Relaxed structures from a DFT study of these cases:
- (cyclopentadienyl)trimethoxohafnium adsorbed on a full inhibitor layer of acetic acid (bound by AcOH → C2H3O2* + ½ H2; 6.7 per nm²) on bare Cu(111)
- the reaction HfCp(OMe)3 → Hf(C5H5)(OMe)2* + OMe* (HfCp(OMe)3 = (cyclopentadienyl)trimethoxohafnium) at a full inhibitor layer of acetic acid (bound by AcOH → C2H3O2* + ½ H2; 6.7 per nm²) on bare Cu(111)
- the reaction [C2H3O2]* + HfCp(OMe)3 → OMe* + [C2H3O2]Hf(C5H5)(OMe)2* (HfCp(OMe)3 = (cyclopentadienyl)trimethoxohafnium) at a full inhibitor layer of acetic acid (bound by AcOH → C2H3O2* + ½ H2; 6.7 per nm²) on bare Cu(111)
- (cyclopentadienyl)trimethoxohafnium adsorbed on a full inhibitor layer of acetic acid (bound by AcOH → C2H3O2* + ½ H2; 6.7 per nm²), less one molecule per cell, on bare Cu(111)
- the reaction HfCp(OMe)3 → Hf(C5H5)(OMe)2* + OMe* (HfCp(OMe)3 = (cyclopentadienyl)trimethoxohafnium) at a full inhibitor layer of acetic acid (bound by AcOH → C2H3O2* + ½ H2; 6.7 per nm²), less one molecule per cell, on bare Cu(111)
- the reaction [C2H3O2]* + HfCp(OMe)3 → OMe* + [C2H3O2]Hf(C5H5)(OMe)2* (HfCp(OMe)3 = (cyclopentadienyl)trimethoxohafnium) at a full inhibitor layer of acetic acid (bound by AcOH → C2H3O2* + ½ H2; 6.7 per nm²), less one molecule per cell, on bare Cu(111)

They can include metastable forms and reference structures, such as a clean host or a free molecule. Learned potentials proposed many of the starting structures, and made any amorphous part.

A slab (C28Cu108H44HfO23), relaxed in r2SCAN+rVV10 with the first 54 atoms held:
204
Lattice="13.0813 0 0 -6.5407 11.3288 0 0 0 30" pbc="T T F"
Cu 2.907 0 6
Cu 7.267 0 6
Cu 11.628 0 6
Cu 0.727 1.259 6
Cu 5.087 1.259 6
Cu 9.448 1.259 6
Cu -1.454 2.518 6
Cu 2.907 2.518 6
Cu 7.267 2.518 6
Cu 0.727 3.776 6
Cu 5.087 3.776 6
Cu 9.448 3.776 6
Cu -1.454 5.035 6
Cu 2.907 5.035 6
Cu 7.267 5.035 6
Cu -3.634 6.294 6
Cu 0.727 6.294 6
Cu 5.087 6.294 6
Cu -1.454 7.553 6
Cu 2.907 7.553 6
Cu 7.267 7.553 6
Cu -3.634 8.811 6
Cu 0.727 8.811 6
Cu 5.087 8.811 6
Cu -5.814 10.07 6
Cu -1.453 10.07 6
Cu 2.907 10.07 6
Cu 1.454 0 8.056
Cu 5.814 0 8.056
Cu 10.174 0 8.056
Cu -0.727 1.259 8.056
Cu 3.634 1.259 8.056
Cu 7.994 1.259 8.056
Cu 1.454 2.518 8.056
Cu 5.814 2.518 8.056
Cu 10.174 2.518 8.056
Cu -0.727 3.776 8.056
Cu 3.634 3.776 8.056
Cu 7.994 3.776 8.056
Cu -2.907 5.035 8.056
Cu 1.454 5.035 8.056
Cu 5.814 5.035 8.056
Cu -0.727 6.294 8.056
Cu 3.634 6.294 8.056
Cu 7.994 6.294 8.056
Cu -2.907 7.553 8.056
Cu 1.454 7.553 8.056
Cu 5.814 7.553 8.056
Cu -5.087 8.811 8.056
Cu -0.727 8.811 8.056
Cu 3.634 8.811 8.056
Cu -2.907 10.07 8.056
Cu 1.454 10.07 8.056
Cu 5.814 10.07 8.056
Cu 8.724 0.002 10.087
Cu 6.507 1.243 10.068
Cu 10.907 1.238 10.138
Cu 8.743 2.515 10.092
Cu 2.146 3.742 10.09
Cu 6.539 3.757 10.067
Cu 10.884 3.755 10.145
Cu -0.03 5.007 10.138
Cu 4.366 5.009 10.086
Cu 8.719 4.994 10.13
Cu -2.209 6.259 10.118
Cu 2.146 6.288 10.109
Cu 6.542 6.266 10.102
Cu -4.355 7.541 10.094
Cu -0.006 7.546 10.08
Cu 4.341 7.507 10.095
Cu -2.191 8.799 10.111
Cu 2.192 8.786 10.078
Cu 6.559 8.792 10.085
Cu -0.014 10.054 10.061
Cu 4.348 10.066 10.082
Cu -2.215 11.325 10.14
Cu 6.541 11.313 10.148
Cu 2.163 1.252 10.153
Cu -0.018 2.504 10.174
Cu 4.347 2.499 10.153
Cu -4.371 10.059 10.164
Cu 7.249 0.02 12.039
Cu 7.275 2.478 12.013
Cu 2.917 5.04 12.022
Cu 5.073 8.763 12.009
Cu 9.397 1.267 12.115
Cu 5.12 3.773 12.144
Cu 7.271 4.94 12.104
Cu 0.726 6.298 12.138
Cu 5.075 6.295 12.147
Cu 9.398 6.252 12.121
Cu -1.432 7.526 12.087
Cu 7.26 7.499 12.095
Cu 0.746 8.833 12.057
Cu -1.421 10.049 12.098
Cu 2.902 10.047 12.092
Cu 0.695 1.246 12.197
Cu 5.117 1.257 12.201
Cu 2.916 2.544 12.171
Cu 11.581 2.499 12.171
Cu 0.718 3.796 12.195
Cu -1.537 4.99 12.165
Cu 2.916 7.51 12.187
Cu -3.589 8.78 12.161
Cu 7.248 9.988 12.192
Cu -3.661 11.327 12.199
Cu 5.061 11.264 12.172
O -0.287 7.036 13.839
O 1.782 9.689 13.784
O 6.365 4.364 13.899
O 8.482 6.586 13.932
O 3.143 3.281 14.024
O -1.141 10.078 14.011
O 2.687 0.079 14.149
O 5.356 0.989 14.142
O 9.353 1.351 14.07
O 5.287 6.31 14.127
O -3.468 8.507 14.124
O 6.822 9.517 14.102
O 4.884 10.646 14.083
O 0.772 1.238 14.167
O 11.291 2.444 14.156
O 1.089 4.162 14.169
O -1.624 5.272 14.155
O 2.758 7.721 14.201
C 2.265 3.954 14.636
C 5.905 5.331 14.607
C -0.968 6.254 14.591
C -4.101 7.549 14.617
C 2.165 8.754 14.579
C 5.746 9.908 14.641
C -1.248 11.162 14.65
C 1.746 0.663 14.744
C 10.348 1.76 14.702
Cu -0.511 3.275 15.369
H 6.566 2.583 15.558
H 2.934 5.619 15.706
H 7.76 1.323 15.913
C 2.635 4.589 15.937
H 5.14 8.359 15.919
C 1.827 8.946 16.025
C 5.449 9.404 16.026
C 6.117 5.275 16.087
C -0.965 6.559 16.054
C -4.308 7.513 16.102
H 0.743 8.859 16.118
C -1.447 11.026 16.13
C 1.787 0.713 16.244
C 10.484 1.455 16.163
H -1.214 7.614 16.191
C 7.281 2.221 16.292
H 7.183 5.179 16.286
H 7.706 7.617 16.296
H 2.096 9.954 16.341
H -2.114 10.185 16.318
H 11.511 1.146 16.363
H 8.054 2.983 16.423
H 3.475 4.064 16.386
H 0.039 6.381 16.445
H 4.669 0.608 16.545
H 9.783 0.68 16.463
H 2.546 1.438 16.548
H 5.63 4.395 16.506
H 9.09 6.55 16.503
H 4.643 9.967 16.489
H 1.773 4.594 16.607
H -1.658 5.919 16.592
H 5.723 6.169 16.566
H -3.768 8.323 16.587
H 6.344 9.438 16.646
H -0.492 10.816 16.615
H -4.453 11.075 16.65
H 0.835 1.043 16.656
H 2.311 8.199 16.651
H 10.299 2.352 16.757
O 0.029 3.667 17.079
C 6.629 1.949 17.597
O 5.57 2.579 17.949
H -1.756 4.185 18.041
C -0.813 3.62 18.178
O 7.064 1.056 18.384
H -1.107 2.593 18.461
H 1.867 2.765 18.534
H -1 8.733 18.702
H 0.439 9.759 18.889
H -0.317 4.059 19.059
O 3.295 1.46 19.254
C -0.528 9.494 19.335
H 1.253 1.344 19.388
C 2.055 2.091 19.376
O -1.359 10.608 19.447
Hf 5.161 1.207 19.618
H 1.996 2.667 20.309
H -0.342 9.043 20.318
H 6.852 3.772 20.466
C 6.347 2.974 20.99
H 7.928 1.413 21.149
H 4.282 3.769 21.231
C 6.917 1.73 21.356
C 4.995 2.976 21.396
C 5.914 0.958 21.979
C 4.719 1.723 21.995
H -0.517 11.278 22.348
H 3.764 1.402 22.383

A slab (C20Cu108H30O20), relaxed in r2SCAN+rVV10 with the first 54 atoms held:
178
Lattice="13.0813 0 0 -6.5407 11.3288 0 0 0 25" pbc="T T F"
Cu 2.907 0 6
Cu 7.267 0 6
Cu 11.628 0 6
Cu 0.727 1.259 6
Cu 5.087 1.259 6
Cu 9.448 1.259 6
Cu -1.454 2.518 6
Cu 2.907 2.518 6
Cu 7.267 2.518 6
Cu 0.727 3.776 6
Cu 5.087 3.776 6
Cu 9.448 3.776 6
Cu -1.454 5.035 6
Cu 2.907 5.035 6
Cu 7.267 5.035 6
Cu -3.634 6.294 6
Cu 0.727 6.294 6
Cu 5.087 6.294 6
Cu -1.454 7.553 6
Cu 2.907 7.553 6
Cu 7.267 7.553 6
Cu -3.634 8.811 6
Cu 0.727 8.811 6
Cu 5.087 8.811 6
Cu -5.814 10.07 6
Cu -1.453 10.07 6
Cu 2.907 10.07 6
Cu 1.454 0 8.056
Cu 5.814 0 8.056
Cu 10.174 0 8.056
Cu -0.727 1.259 8.056
Cu 3.634 1.259 8.056
Cu 7.994 1.259 8.056
Cu 1.454 2.518 8.056
Cu 5.814 2.518 8.056
Cu 10.174 2.518 8.056
Cu -0.727 3.776 8.056
Cu 3.634 3.776 8.056
Cu 7.994 3.776 8.056
Cu -2.907 5.035 8.056
Cu 1.454 5.035 8.056
Cu 5.814 5.035 8.056
Cu -0.727 6.294 8.056
Cu 3.634 6.294 8.056
Cu 7.994 6.294 8.056
Cu -2.907 7.553 8.056
Cu 1.454 7.553 8.056
Cu 5.814 7.553 8.056
Cu -5.087 8.811 8.056
Cu -0.727 8.811 8.056
Cu 3.634 8.811 8.056
Cu -2.907 10.07 8.056
Cu 1.454 10.07 8.056
Cu 5.814 10.07 8.056
Cu 8.709 -0.001 10.112
Cu 2.156 1.236 10.113
Cu 10.894 1.23 10.117
Cu 6.534 1.255 10.068
Cu -0.016 2.481 10.106
Cu 4.356 2.504 10.114
Cu 8.741 2.525 10.096
Cu 2.167 3.766 10.078
Cu 6.539 3.759 10.056
Cu 10.885 3.77 10.136
Cu -0.038 5.034 10.108
Cu 4.34 5.024 10.14
Cu 8.725 5.008 10.105
Cu -2.2 6.268 10.119
Cu 6.529 6.274 10.099
Cu -4.356 7.546 10.092
Cu 4.346 7.505 10.117
Cu 0.011 7.553 10.086
Cu -2.186 8.803 10.116
Cu 2.193 8.776 10.084
Cu 6.558 8.793 10.096
Cu -0.009 10.062 10.09
Cu 4.346 10.06 10.089
Cu -2.204 11.311 10.126
Cu 2.161 6.262 10.171
Cu -4.373 10.062 10.172
Cu 6.533 11.308 10.159
Cu 7.309 2.52 12.04
Cu 7.291 4.967 12.044
Cu 5.082 8.767 12.038
Cu 7.238 0.051 12.092
Cu 5.075 1.28 12.127
Cu 9.418 1.272 12.117
Cu 2.907 2.523 12.086
Cu 11.62 2.487 12.089
Cu 5.102 3.749 12.121
Cu 0.706 3.779 12.056
Cu 9.431 6.259 12.102
Cu -1.425 7.536 12.081
Cu 7.267 7.508 12.104
Cu 0.753 8.829 12.081
Cu -1.441 10.029 12.147
Cu 2.9 10.054 12.097
Cu 2.897 0.017 12.191
Cu 0.726 1.268 12.197
Cu -1.501 4.99 12.201
Cu 2.875 4.976 12.21
Cu 0.706 6.272 12.167
Cu 5.094 6.292 12.209
Cu 2.927 7.499 12.189
Cu -3.597 8.797 12.162
Cu 7.242 10.012 12.208
Cu 5.05 11.274 12.175
O 6.415 4.172 13.714
O 6.201 0.802 13.762
O 8.407 6.633 13.842
O -0.282 7.055 13.849
O 1.792 9.659 13.79
O 9.188 1.754 14.025
O 11.274 2.496 14.035
O 2.915 0.362 14.12
O 2.999 4.393 14.105
O -3.549 8.543 14.127
O 6.81 9.677 14.124
O -1.164 10.086 14.11
O 4.893 10.846 14.115
O 0.881 1.283 14.194
O -1.765 5.419 14.193
O 5.463 6.137 14.191
O 2.833 7.721 14.185
Cu -0.085 3.288 14.314
C -0.739 11.176 14.549
C 10.161 2.254 14.626
C 6.044 5.094 14.557
C -1.054 6.369 14.612
C -4.209 7.584 14.577
C 2.251 8.754 14.583
C 5.789 10.167 14.692
C 1.943 0.842 14.762
C 2.289 4.674 15.117
O 1.045 4.437 15.208
C 5.864 0.123 16.003
C 6.338 4.815 15.984
H 3.663 6.035 15.978
C 8.571 7.519 16.04
C 2.04 8.996 16.043
C 10.063 2.612 16.073
H 7.368 4.466 16.072
C -1.086 6.767 16.052
H -1.4 7.812 16.111
C 2.046 0.92 16.242
H 5.2 0.967 16.237
H 10.178 3.696 16.16
H 7.492 7.631 16.156
H 5.225 8.857 16.25
H 0.966 9.011 16.234
C 5.616 9.875 16.157
H 6.872 0.449 16.268
H 5.686 3.998 16.337
C 2.953 5.279 16.308
H 2.42 9.986 16.298
H 8.839 6.541 16.439
H 2.807 1.672 16.509
H 9.108 2.302 16.488
H -0.075 6.693 16.453
H 10.888 2.154 16.622
H 6.17 5.693 16.603
H -1.756 6.133 16.627
H 2.519 8.23 16.647
H -3.998 8.313 16.578
H -0.978 10.593 16.595
H 4.91 10.564 16.613
H -4.104 11.314 16.643
H 1.092 1.176 16.698
H 6.576 9.915 16.668
H 3.501 4.469 16.813
H 2.215 5.692 16.993
O 4.435 2.701 17.208
C 4.581 2.202 18.374
O 4.355 1.016 18.667
H 6.084 3.5 19.191
C 5.083 3.151 19.456
H 4.438 4.032 19.502
H 5.116 2.667 20.43

A slab (C26Cu108H41HfO21), relaxed in r2SCAN+rVV10 with the first 54 atoms held:
197
Lattice="13.0813 0 0 -6.5407 11.3288 0 0 0 27.5" pbc="T T F"
Cu 2.907 0 6
Cu 7.267 0 6
Cu 11.628 0 6
Cu 0.727 1.259 6
Cu 5.087 1.259 6
Cu 9.448 1.259 6
Cu -1.454 2.518 6
Cu 2.907 2.518 6
Cu 7.267 2.518 6
Cu 0.727 3.776 6
Cu 5.087 3.776 6
Cu 9.448 3.776 6
Cu -1.454 5.035 6
Cu 2.907 5.035 6
Cu 7.267 5.035 6
Cu -3.634 6.294 6
Cu 0.727 6.294 6
Cu 5.087 6.294 6
Cu -1.454 7.553 6
Cu 2.907 7.553 6
Cu 7.267 7.553 6
Cu -3.634 8.811 6
Cu 0.727 8.811 6
Cu 5.087 8.811 6
Cu -5.814 10.07 6
Cu -1.453 10.07 6
Cu 2.907 10.07 6
Cu 1.454 0 8.055
Cu 5.814 0 8.055
Cu 10.174 0 8.055
Cu -0.727 1.259 8.055
Cu 3.634 1.259 8.055
Cu 7.994 1.259 8.055
Cu 1.454 2.518 8.055
Cu 5.814 2.518 8.055
Cu 10.174 2.518 8.055
Cu -0.727 3.776 8.055
Cu 3.634 3.776 8.055
Cu 7.994 3.776 8.055
Cu -2.907 5.035 8.055
Cu 1.454 5.035 8.055
Cu 5.814 5.035 8.055
Cu -0.727 6.294 8.055
Cu 3.634 6.294 8.055
Cu 7.994 6.294 8.055
Cu -2.907 7.553 8.055
Cu 1.454 7.553 8.055
Cu 5.814 7.553 8.055
Cu -5.087 8.811 8.055
Cu -0.727 8.811 8.055
Cu 3.634 8.811 8.055
Cu -2.907 10.07 8.055
Cu 1.454 10.07 8.055
Cu 5.814 10.07 8.055
Cu 6.506 1.239 10.059
Cu 10.897 1.219 10.135
Cu 0.011 2.498 10.134
Cu 8.742 2.495 10.084
Cu 2.157 3.741 10.098
Cu 6.529 3.756 10.057
Cu 10.885 3.773 10.127
Cu -0.023 5.014 10.128
Cu 4.361 5.015 10.087
Cu 8.704 5.003 10.117
Cu -2.198 6.278 10.108
Cu 2.148 6.289 10.11
Cu 6.53 6.276 10.106
Cu 0 7.549 10.077
Cu 4.342 7.511 10.103
Cu -4.357 7.554 10.092
Cu -2.194 8.814 10.131
Cu 2.19 8.785 10.078
Cu 6.56 8.793 10.093
Cu -0.022 10.052 10.076
Cu 4.352 10.063 10.09
Cu -2.206 11.318 10.142
Cu 2.182 11.319 10.09
Cu 2.172 1.252 10.162
Cu 4.336 2.496 10.157
Cu -4.374 10.06 10.17
Cu 6.54 11.312 10.155
Cu 7.26 0.02 12.037
Cu 7.266 2.47 12.002
Cu 2.903 5.036 12.028
Cu 5.078 8.767 12.019
Cu 11.614 2.49 12.091
Cu 5.092 3.77 12.115
Cu 7.239 4.951 12.106
Cu 0.721 6.298 12.136
Cu 9.417 6.261 12.095
Cu -1.425 7.549 12.075
Cu 7.257 7.507 12.109
Cu 0.749 8.834 12.063
Cu 2.914 10.038 12.09
Cu 2.898 0.001 12.184
Cu 9.437 1.23 12.176
Cu 0.693 1.25 12.203
Cu 5.115 1.262 12.18
Cu 2.916 2.558 12.228
Cu 9.424 3.722 12.191
Cu 0.697 3.781 12.172
Cu -1.522 4.998 12.182
Cu 5.063 6.299 12.176
Cu 2.917 7.507 12.189
Cu -3.584 8.788 12.194
Cu 7.244 9.999 12.197
Cu -1.417 10.063 12.164
Cu 5.056 11.289 12.21
O 6.165 4.19 13.836
O 8.21 6.696 13.807
O -0.228 7.089 13.817
O 1.752 9.646 13.761
O 2.789 0.054 14.135
O 5.53 1.105 14.106
O 9.023 1.318 14.106
O 9.079 3.565 14.132
O 1.039 4.254 14.07
O -1.694 5.432 14.139
O 6.807 9.534 14.111
O -1.127 10.188 14.102
O 4.865 10.662 14.111
O 0.813 1.111 14.158
O 3.012 3.185 14.165
O 5.171 6.164 14.187
O 2.766 7.706 14.213
O -3.506 8.427 14.181
C 5.709 5.114 14.6
C -0.987 6.37 14.566
C -4.244 7.506 14.587
C 2.177 8.746 14.574
C 1.791 0.543 14.721
C 8.905 2.441 14.678
C 2.088 3.883 14.67
C 5.736 9.929 14.657
C -1.077 11.307 14.678
H -1.456 3.096 14.826
H -0.103 2.498 15.78
C -1.18 2.643 15.784
H 11.415 1.662 15.861
H 5.032 8.426 15.947
H 2.57 5.419 16.026
C -1.021 6.741 16.014
C 1.912 9.009 16.024
C 5.457 9.43 16.05
H 7.387 2.361 16.127
C 8.478 2.423 16.12
C 2.246 4.374 16.086
C 5.857 4.882 16.073
C 8.65 7.276 16.055
H -1.246 7.807 16.085
C 1.779 0.459 16.226
H 0.83 9.005 16.17
C -1.059 11.312 16.184
H 5.456 3.897 16.316
H 6.922 4.871 16.311
H 9.004 6.274 16.309
H 7.582 7.314 16.273
H 2.272 10.009 16.271
H -0.035 6.57 16.45
H 6.521 0.026 16.518
H -1.759 6.152 16.548
H 0.759 0.483 16.608
H 4.966 0.866 16.558
H 2.316 1.325 16.622
H 8.875 1.539 16.62
H 8.797 3.33 16.629
H 2.998 3.802 16.625
H 1.285 4.346 16.603
H 5.353 5.657 16.648
H -3.897 8.018 16.643
H 6.379 9.355 16.623
H 4.736 10.068 16.556
H -1.519 10.405 16.572
H -4.244 10.886 16.55
H 2.379 8.26 16.659
O -1.563 3.487 16.836
H 10.991 0.856 18.184
O 9.566 4.939 18.63
H 1.427 5.932 18.639
Hf -1.833 3.962 18.662
H 7.604 4.306 18.682
H 7.854 6.059 18.748
O -0.481 5.283 19.034
C 11.093 1.481 19.06
C 8.257 5.095 19.078
H 0.224 1.663 19.274
C 0.637 6.022 19.394
H 0.381 7.083 19.493
C -0.765 1.917 19.627
H 8.983 1.941 19.597
C 10.038 2.057 19.799
H 8.201 5.063 20.174
H 1.046 5.681 20.354
C -1.07 2.751 20.731
C 10.606 2.846 20.832
H -0.353 3.257 21.359
H 10.058 3.425 21.561

A slab (C26Cu108H41HfO21), relaxed in r2SCAN+rVV10 with the first 54 atoms held:
197
Lattice="13.0813 0 0 -6.5407 11.3288 0 0 0 27.5" pbc="T T F"
Cu 2.907 0 6
Cu 7.267 0 6
Cu 11.628 0 6
Cu 0.727 1.259 6
Cu 5.087 1.259 6
Cu 9.448 1.259 6
Cu -1.454 2.518 6
Cu 2.907 2.518 6
Cu 7.267 2.518 6
Cu 0.727 3.776 6
Cu 5.087 3.776 6
Cu 9.448 3.776 6
Cu -1.454 5.035 6
Cu 2.907 5.035 6
Cu 7.267 5.035 6
Cu -3.634 6.294 6
Cu 0.727 6.294 6
Cu 5.087 6.294 6
Cu -1.454 7.553 6
Cu 2.907 7.553 6
Cu 7.267 7.553 6
Cu -3.634 8.811 6
Cu 0.727 8.811 6
Cu 5.087 8.811 6
Cu -5.814 10.07 6
Cu -1.453 10.07 6
Cu 2.907 10.07 6
Cu 1.454 0 8.055
Cu 5.814 0 8.055
Cu 10.174 0 8.055
Cu -0.727 1.259 8.055
Cu 3.634 1.259 8.055
Cu 7.994 1.259 8.055
Cu 1.454 2.518 8.055
Cu 5.814 2.518 8.055
Cu 10.174 2.518 8.055
Cu -0.727 3.776 8.055
Cu 3.634 3.776 8.055
Cu 7.994 3.776 8.055
Cu -2.907 5.035 8.055
Cu 1.454 5.035 8.055
Cu 5.814 5.035 8.055
Cu -0.727 6.294 8.055
Cu 3.634 6.294 8.055
Cu 7.994 6.294 8.055
Cu -2.907 7.553 8.055
Cu 1.454 7.553 8.055
Cu 5.814 7.553 8.055
Cu -5.087 8.811 8.055
Cu -0.727 8.811 8.055
Cu 3.634 8.811 8.055
Cu -2.907 10.07 8.055
Cu 1.454 10.07 8.055
Cu 5.814 10.07 8.055
Cu 6.528 1.246 10.051
Cu 10.882 1.229 10.123
Cu 2.155 1.259 10.091
Cu 0.011 2.504 10.131
Cu 4.338 2.507 10.145
Cu 8.739 2.503 10.077
Cu -2.184 3.781 10.127
Cu 6.508 3.766 10.057
Cu 4.333 5.016 10.139
Cu 8.717 5.013 10.082
Cu -2.187 6.266 10.084
Cu 6.519 6.278 10.071
Cu -4.351 7.546 10.071
Cu 0.021 7.537 10.092
Cu 4.352 7.524 10.132
Cu -2.199 8.816 10.105
Cu 2.184 8.777 10.091
Cu 6.537 8.784 10.079
Cu -4.394 10.04 10.103
Cu -0.009 10.051 10.106
Cu 4.342 10.052 10.112
Cu -2.178 11.313 10.08
Cu 2.165 11.326 10.119
Cu 6.516 11.319 10.127
Cu 2.172 3.751 10.156
Cu 0 5.018 10.155
Cu 2.169 6.271 10.169
Cu 7.263 2.525 11.994
Cu 7.258 4.98 12.038
Cu -1.46 7.552 12.021
Cu -3.635 11.284 12.016
Cu 7.238 0.044 12.096
Cu 5.093 1.224 12.104
Cu 11.613 2.506 12.082
Cu -3.623 6.287 12.075
Cu 7.29 7.495 12.052
Cu 0.72 8.813 12.112
Cu 5.116 8.787 12.094
Cu 7.263 10.029 12.128
Cu 2.873 10.064 12.099
Cu 11.552 0.007 12.183
Cu 0.698 1.21 12.181
Cu 9.418 1.273 12.198
Cu 2.917 2.436 12.203
Cu 0.694 3.739 12.197
Cu 5.112 3.734 12.168
Cu 9.437 3.763 12.15
Cu -1.485 5.031 12.2
Cu 2.893 4.992 12.185
Cu 0.704 6.321 12.2
Cu 5.125 6.264 12.155
Cu 2.96 7.532 12.184
Cu -3.625 8.815 12.187
Cu -1.476 10.024 12.17
O 8.282 6.682 13.74
O 6.186 0.796 13.829
O 6.27 9.26 13.831
O 1.677 9.6 13.828
O 1.075 0.751 14.093
O 3.062 1.796 14.129
O 8.907 3.697 14.052
O 5.522 3.882 14.095
O 2.781 4.911 14.133
O -1.68 5.636 14.099
O 5.412 6.129 14.092
O 0.272 6.743 14.121
O 9.063 1.457 14.151
O 0.82 3.825 14.152
O 3.049 7.867 14.172
O -3.785 8.616 14.214
O -1.367 10.161 14.182
O 4.891 10.989 14.174
C -4.366 7.568 14.565
C 2.316 8.783 14.589
C 5.608 10.057 14.591
C -0.809 11.201 14.593
C 2.153 1.095 14.655
C 8.833 2.588 14.659
C 1.796 4.39 14.719
C 5.447 5.009 14.666
C -0.804 6.351 14.662
H -1.584 2.917 14.871
H -0.316 2.06 15.742
C -1.342 2.426 15.821
H -3.827 10.857 15.939
C 2.38 0.566 16.047
H 11.065 1.575 15.958
C 8.473 7.269 16.011
H -1.387 7.878 15.981
C 5.909 0.091 16.065
H 7.306 2.731 16.093
C 8.396 2.653 16.096
C -1.077 6.83 16.06
C 2.16 9.004 16.065
C 5.701 9.781 16.062
C 1.795 4.428 16.223
C 5.442 5.008 16.172
H 8.874 6.279 16.236
H 7.393 7.235 16.166
H 5.266 8.796 16.248
H 6.978 0.096 16.28
H 5.52 1.078 16.322
H 1.099 8.963 16.312
H 2.521 10.007 16.304
H 6.752 9.737 16.35
H 4.954 4.109 16.544
H 6.479 5.007 16.516
H 4.945 5.901 16.547
H -1.872 6.253 16.526
H 1.447 0.57 16.61
H 3.147 1.134 16.568
H 8.688 1.753 16.636
H 8.811 3.541 16.574
H 2.399 3.589 16.583
H 0.785 4.326 16.616
H 2.264 5.35 16.566
H 2.708 8.255 16.633
H 5.179 10.541 16.638
H -1.13 10.645 16.644
H -0.171 6.784 16.664
H -4.154 8.016 16.659
O -1.465 3.348 16.873
H 10.583 0.858 18.289
H 7.769 5.559 18.346
O 9.762 5.107 18.554
Hf -1.791 3.907 18.67
H 1.711 5.461 19.007
C 10.743 1.499 19.144
O -0.293 5.039 19.106
C 8.567 5.572 19.097
H -0.136 1.35 19.466
H 8.679 6.603 19.451
H 8.708 2.299 19.555
C 0.853 5.569 19.682
C 11.992 1.766 19.758
C 9.757 2.259 19.809
H 8.24 4.954 19.945
H 0.719 6.636 19.895
H 1.097 5.062 20.625
C -1.311 2.681 20.815
C 10.393 2.994 20.843
H -0.554 3.095 21.465
H 9.91 3.681 21.522
